DFT results

Ca3Cd2Ge4 (#12) / r2SCAN meta-GGA / electronic density of states near the Fermi level (within about 0.2 eV): 0.177 states/eV per atom
Sc2Zn (#139), at the lattice parameters of Sc2Ag / DFT (PBEsol) / electronic density of states near the Fermi level (within about 0.2 eV): 1.443 states/eV per atom / mean Fermi velocity ⟨v_F⟩: 1.882 10⁵ m/s